Crystal, Space group, Theory, Formation energy [eV per atom]
CdZnAlIn3O8, R3m, PBEsol, -1.68